Computed values

Within PW6B95-D3(BJ)//ωB97X-D3(BJ), the gas-phase oxidative addition Ru(CH3)Cp(CO) + HBr → RuH(CH3)CpBr(CO) (remark: the same calculation in ωB97M-V missed its lab check on transition metals' reaction enthalpies; a species has a lower, rearranged form) is found to have a H(products) − H(reactants) at 298 K of -114.7 kJ mol⁻¹.
the gas-phase oxidative addition Ru(CH3)Cp(CO) + CH3OH → RuH(CH3O)(CH3)Cp(CO) was studied in PW6B95-D3(BJ)//ωB97X-D3(BJ) (remark: the same calculation in ωB97M-V missed its lab check on transition metals' reaction enthalpies; the path may end in a higher isomer of the product), where its H(products) − H(reactants) at 298 K equals 9.6 kJ mol⁻¹.
the gas-phase reaction BHBr2 + H2 → BH2Br + HBr was studied in CCSD(T)//ωB97X-D3(BJ), where its H(products) − H(reactants) at 298 K equals 65.3 kJ mol⁻¹.
the gas-phase abstraction Sn(CH3)4 + F → Sn(CH2)(CH3)3 + HF was studied in r²SCAN-D4//ωB97X-D3(BJ), where its H(products) − H(reactants) at 298 K equals -145.3 kJ mol⁻¹.
Within PBE0-D3(BJ)//ωB97X-D3(BJ), the exchange reaction MoOCl3(g) + Al(C2H5)3(g) → MoO(C2H5)Cl2(g) + Al(C2H5)2Cl(g) (remark: not checked against measurements) is found to have a H(products) − H(reactants) at 298 K of -97.2 kJ mol⁻¹.
Within r²SCAN-D4//ωB97X-D3(BJ), the exchange reaction SiHCl3(g) + BBr3(g) → SiBrCl3(g) + BHBr2(g) (remark: not checked against measurements) is found to have a H(products) − H(reactants) at 298 K of -16.0 kJ mol⁻¹.
Within r²SCAN-D4//ωB97X-D3(BJ), the gas-phase oxidative addition WCp2 + H2S → WHCp2(SH) (remark: the same calculation in ωB97M-V missed its lab check on transition metals' reaction enthalpies; strong spin-orbit coupling is left out) is found to have a H(products) − H(reactants) at 298 K of -194.0 kJ mol⁻¹.
Within r²SCAN-D4//ωB97X-D3(BJ), the gas-phase metathesis of ReF6 with SiH3N(CH3)2 to form Re(N(CH3)2)F5 and SiH3F (remark: not checked against measurements; strong spin-orbit coupling is left out) is found to have a H(products) − H(reactants) at 298 K of -155.9 kJ mol⁻¹.
Within PW6B95-D3(BJ)//ωB97X-D3(BJ), the gas-phase silylation Ni(tmeda)Cl2 + SiHCl3 → Ni(SiCl3)(tmeda)Cl + HCl (tmeda: tetramethylethylenediamine) (remark: not checked against measurements; a ground state's spin is unsure) is found to have a H(products) − H(reactants) at 298 K of 86.2 kJ mol⁻¹.
Within ωB97M-V//ωB97X-D3(BJ), the gas-phase oxidative addition Pt(acac)2 + CH3CH2I → Pt(C2H5)(acac)2I (acac: acetylacetonate) (remark: this method missed its lab check on transition metals' reaction enthalpies) is found to have a H(products) − H(reactants) at 298 K of -27.4 kJ mol⁻¹, a reaction Gibbs energy ΔrG at 100 °C and 1 bar of 38.8 kJ mol⁻¹, a reaction Gibbs energy ΔrG at 200 °C and 1 bar of 57.4 kJ mol⁻¹, a reaction Gibbs energy ΔrG at 300 °C and 1 bar of 76.0 kJ mol⁻¹ and a reaction Gibbs energy ΔrG at 400 °C and 1 bar of 94.5 kJ mol⁻¹.
Within PW6B95-D3(BJ)//ωB97X-D3(BJ), the gas-phase ligand exchange Ti(N(CH3)2)3Cp + AlCl3 → Ti(N(CH3)2)2CpCl + Al(N(CH3)2)Cl2 (remark: not checked against measurements) is found to have a H(products) − H(reactants) at 298 K of -57.5 kJ mol⁻¹.
the vapor-phase conversion of Pt(CH3)2(CO)2 into PtH(CH3)2Br(CO)2 via HBr oxidative addition was studied in r²SCAN-D4//ωB97X-D3(BJ) (remark: the same calculation in ωB97M-V missed its lab check on transition metals' reaction enthalpies; the path may end in a higher isomer of the product), where its H(products) − H(reactants) at 298 K equals -5.5 kJ mol⁻¹.
Within PBE0-D3(BJ)//ωB97X-D3(BJ), the gas-phase silylation Ni(dmap)2 + SiH2Cl2 → Ni(SiHCl2)(dmap) + Hdmap (Hdmap: 1-dimethylamino-2-propanol, dmap: 1-dimethylamino-2-propoxide) (remark: not checked against measurements; a ground state's spin is unsure) is found to have a H(products) − H(reactants) at 298 K of 98.1 kJ mol⁻¹.
Within r²SCAN-D4//ωB97X-D3(BJ), the gas-phase abstraction MoH2(EtCp)2 + CH3 → MoH2(cyclo[C(CH2CH2)CHCHCHCH])(EtCp) + CH4 (remark: the same calculation in ωB97M-V missed its lab check on transition metals' reaction enthalpies) is found to have a H(products) − H(reactants) at 298 K of -16.0 kJ mol⁻¹.
the isolated-molecule (gas-phase) reaction Al(CH3CH(CH3)O)(CH3)2 + CH3CH2OH → Al(CH3CH(CH3)O)(CH3CH2O)(CH3) + CH4 was studied in CCSD(T)//ωB97X-D3(BJ), where its H(products) − H(reactants) at 298 K equals -142.5 kJ mol⁻¹.
the gas-phase abstraction Cu(P(CH3)3)(acac) + OH → Cu(P(CH2)(CH3)2)(acac) + H2O (acac: acetylacetonate) was studied in r²SCAN-D4//ωB97X-D3(BJ) (remark: the same calculation in ωB97M-V missed its lab check on transition metals' reaction enthalpies), where its H(products) − H(reactants) at 298 K equals -90.7 kJ mol⁻¹.
Within PBE0-D3(BJ)//ωB97X-D3(BJ), the gas-phase silylation WOCl4 + Si2Cl6 → WO(SiCl3)Cl3 + SiCl4 (remark: not checked against measurements) is found to have a H(products) − H(reactants) at 298 K of -15.5 kJ mol⁻¹.
Within PW6B95-D3(BJ)//ωB97X-D3(BJ), the gas-phase reaction Zr(OH)2Cl2 + H2O → Zr(OH)3Cl + HCl (remark: the same calculation in ωB97M-V missed its lab check on transition metals' reaction enthalpies) is found to have a H(products) − H(reactants) at 298 K of 31.6 kJ mol⁻¹.
the gas-phase reaction Ti(CH3O)Br3 + CH3OH → Ti(CH3O)2Br2 + HBr was studied in CCSD(T)//ωB97X-D3(BJ) (remark: the same calculation in ωB97M-V missed its lab check on transition metals' reaction enthalpies), where its H(products) − H(reactants) at 298 K equals 0.4 kJ mol⁻¹.
Within ωB97M-V//ωB97X-D3(BJ), the gas-phase ligand exchange Hf(N(CH3)2)4 + Al(CH3)2Cl → Hf(N(CH3)2)3Cl + Al(N(CH3)2)(CH3)2 (remark: not checked against measurements) is found to have a H(products) − H(reactants) at 298 K of -42.3 kJ mol⁻¹, a reaction Gibbs energy ΔrG at 100 °C and 1 bar of -36.4 kJ mol⁻¹, a reaction Gibbs energy ΔrG at 200 °C and 1 bar of -35.5 kJ mol⁻¹, a reaction Gibbs energy ΔrG at 300 °C and 1 bar of -34.8 kJ mol⁻¹ and a reaction Gibbs energy ΔrG at 400 °C and 1 bar of -34.1 kJ mol⁻¹.
the gas-phase oxidative addition Ir(CH2CHCH2)(CO)3 + H2O → IrH(CH2CHCH2)(OH)(CO)3 was studied in PBE0-D3(BJ)//ωB97X-D3(BJ) (remark: the same calculation in ωB97M-V missed its lab check on transition metals' reaction enthalpies), where its H(products) − H(reactants) at 298 K equals 79.5 kJ mol⁻¹.
the gas-phase reaction Ru(acac)2(CO)2 + C6H5OH → Ru(OC6H5)(acac)(CO)2 + Hacac (second reactant: a molecular model of a phenolic hydroxyl; surface modeled: an oxidised carbon mask, or a resist; Hacac: acetylacetone (enol), acac: acetylacetonate) was studied in PBE0-D3(BJ)//ωB97X-D3(BJ) (remark: not checked against measurements; the new group bends back onto the metal, which a surface may not allow), where its H(products) − H(reactants) at 298 K equals 106.8 kJ mol⁻¹.
the vapor-phase conversion of Ru(CO)3 into RuHF(CO)3 via HF oxidative addition was studied in PBE0-D3(BJ)//ωB97X-D3(BJ) (remark: the same calculation in ωB97M-V missed its lab check on transition metals' reaction enthalpies), where its H(products) − H(reactants) at 298 K equals -131.2 kJ mol⁻¹.
Within ωB97M-V//ωB97X-D3(BJ), the protolysis of Nb(N(CH3)2)5 by HCOOH in the gas phase, giving Nb(N(CH3)2)4(HCOO) and HN(CH3)2 (remark: this method missed its lab check on transition metals' reaction enthalpies) is found to have a H(products) − H(reactants) at 298 K of -98.6 kJ mol⁻¹, a reaction Gibbs energy ΔrG at 100 °C and 1 bar of -102.7 kJ mol⁻¹, a reaction Gibbs energy ΔrG at 200 °C and 1 bar of -103.6 kJ mol⁻¹, a reaction Gibbs energy ΔrG at 300 °C and 1 bar of -104.4 kJ mol⁻¹ and a reaction Gibbs energy ΔrG at 400 °C and 1 bar of -105.2 kJ mol⁻¹.